HSE06-D3(BJ)//r²SCAN+rVV10 gives the reaction O-[C3H9Si]* + WF6 → O-WF5* + [C3H9Si]F at a full inhibitor layer of (dimethylamino)trimethylsilane (bound by SiMe3(NMe2) + H* → SiC3H9* + C2H7N; 2.8 per nm²), less one molecule per cell, on OH-terminated amorphous SiO2 (4.1 OH nm⁻²) (surface cell area 1.45 nm²) (remark: not checked against measurements; one patch of a glass that a learned potential made; the slab has a lower form) a transition-state energy (relative to the separated reactants) of 1.69 eV, an activation barrier (from the adsorbed state) of 2.16 eV, a reaction energy (from the separated reactants to the adsorbed products) of -0.67 eV and a reaction energy (from the separated reactants to the separated products) of -0.14 eV.